We ran rev-vdW-DF2 on the band of the C-C stretch of CH3 bonded to C (mixed with the rock of CH3 bonded to C; the higher in wavenumber of 2 such; 3 modes per cell) at the reacting site after the step O-H* + Hf(OiPr)4 → O-Hf(OiPr)3* + iPrOH on α-cristobalite SiO2(101) with 4.9 single silanols per nm² (1.6 nm² cell) (remark: the product may have lower forms) and found that its mean length of the bonds involved in the stretch is 1.524 angstrom.